First-principles data

LiSrP (P63/mmc) was studied in DD-RSH-CAM with spin-orbit coupling, where its theoretical electronic band gap equals 2.25 eV.

LaCo4Sn3Sb9 (P1, #1) was studied in r2SCAN+rVV10, where its ΔHf equals -0.28 eV atom⁻¹.